Computed values

When a neutral aluminum monovacancy in Zr3Ag2Al (P4/mmm, #123) (Al-rich growth conditions) is calculated with r2SCAN, the defect formation energy is 3.1 eV.

We ran r2SCAN on Zr24O7N20 (P-31m, #162) and found that its shear modulus is 95 GPa and its Young's modulus is 233 GPa.

We ran r2SCAN on the (010) surface of Si15C16P (Pm) and found that its surface energy is 2.3 J/m2.

We ran r2SCAN on Nb3SiC (Cmcm) and found that its net moment is 0.0 μB/atom.

When InGa2AlTe4 (P3m1, #156) is calculated with r²SCAN+rVV10, the volume is 32 Å³/atom.

When a (100)-oriented surface of ZnV2O4 (Fd-3m, #227) is calculated with RPBE, the adsorption energy of N by RPBE is 0.55 eV.

When Ta(SeO3)F3 (R-3, #148) is calculated with vdW-DF-cx, the energy of formation is -2.2 eV/atom.

We ran r²SCAN+rVV10 on a (10-10)-oriented surface of CoSn-type RhPb and found that its work function is 4.0 eV.

When KBaPd6 (P-6m2, #187) is calculated with r2SCAN, the shear modulus is 28 GPa and the Young's modulus is 76 GPa.

When Cs3K2Ti8O18 (Pm, #6) is calculated with r2SCAN, the bulk modulus is 45 GPa.

We ran r2SCAN on Ca5Ti2N6 (C2/m, #12) and found that its energy of formation is -1.4 eV/atom.

When a (110)-oriented surface of TaNbWRe (F-43m, #216) is calculated with r2SCAN, the work function is 4.7 eV.

We ran r2SCAN on Ti6Rh4Au3 (I4/mmm, #139) and found that its theoretical band gap is 0.0 eV.

When AgVOF4 (P2_1/c, #14) is calculated with r2SCAN, the density is 4.56 g/cm³, the energy above competing phases is -75 meV/atom and the cohesive energy is 4.45 eV/atom.

When Sc2Ti3O9 (C2/c, #15) is calculated with HSE06, the theoretical band gap is 4.3 eV.

When the (110) surface of Ni4O3 (P2/m) (slab: large) is calculated with r2SCAN, the adsorption energy of H by r2SCAN is -0.36 eV, the adsorption energy of S by r2SCAN is -1.85 eV and the adsorption energy of H less that of S by r2SCAN is 1.49 eV.

When Zn7Ge(SH)8Cl8 (P1, #1) is calculated with r2SCAN, the bulk modulus is 11 GPa.

When 2H-vanadium disulfide is calculated with r2SCAN, the density is 3.42 g/cm³, the energy above competing phases is 17 meV/atom and the cohesive energy is 4.56 eV/atom.

We ran LDA on Mg2HfTi2CN4 (R3m, #160) and found that its energy of formation is -1.5 eV/atom.

When the (20-1) surface of InSb3Te6 (P21/m) is calculated with r²SCAN+rVV10, the semilocal electron affinity is 4.65 eV and the semilocal ionisation energy is 4.78 eV.

When Hf2ZnN (Cmcm) is calculated with r2SCAN, the energy of formation is -1.1 eV/atom.

We ran r2SCAN on ThFe3Co2 (P6/mmm, #191) and found that its net moment is 1.7 μB/atom.

We ran HSE06 on BaHgS2 (Pmc2_1, #26) and found that its theoretical band gap is 2.0 eV.

We ran r²SCAN+rVV10 on sodium tetrachloromercurate(II) (Fd-3m, #227) and found that its shear modulus is 5 GPa and its Young's modulus is 15 GPa.